First-principles data

Within PBE, a 2D sheet of Se₂Sn (under +0.5% of biaxial strain in its plane) is found to have an ionization energy of 6.1 eV.

Within PBEsol, MoSi2-type AlAu₂(001) (8.8 Å film) is found to have a surface energy of 1.4 J/m2.